Computed values

| Crystal | Case | Method | Remark | Arrhenius parameter Ea for the rate constant from the adsorbed state at 250 °C [eV] | log10 of the frequency factor for reaction of the adsorbed molecule in s⁻¹ at 250 °C | log10 of the first-order rate constant for reaction of the adsorbed species, in s⁻¹, at 250 °C | log10 of the reverse rate constant in s⁻¹ at 250 °C | log10 of the reaction probability at 250 °C |
|---|---|---|---|---|---|---|---|---|
| amorphous SiO₂ surface bearing 4.1 OH groups per nm² | reaction O-H* + HfCl4 → O-HfCl3* + HCl at a full inhibitor layer of (dimethylamino)dimethyl(3,3,3-trifluoropropyl)silane (bound by SiMe2(C2H4CF3)(NMe2) + H* → SiC5H10F3* + C2H7N; 2.1 per nm²), 1.45 nm² supercell, gas pressure 10 Pa | transition-state theory on r²SCAN+rVV10 | not checked against measurements; one patch of a glass that a learned potential made; the slab has a lower form; with estimated vibrations | 0.86 | 13.1 | 4.8 | 10.8 | -6.0 |